First-principles data

initially bare Ge(100), with buckled dimers (p(2×2)), then modified (added F: 4.7 per nm²), recoil ejection of GeF from the surface, kick along the outward normal to the group GeF as a whole, which has 3 Ge-Ge bonds to the surface and whose Ge lies 1.64 Å below the highest atom, 1.28 nm² cell at 0 K, one trajectory after a recoil of 6.046 eV by r2SCAN molecular dynamics -> atomic-sphere magnetic moment of the GeF group at t = 165.71 fs 0.18 Bohr magnetons, atomic-sphere magnetic moment of the GeF group at t = 208.21 fs 0.26 Bohr magnetons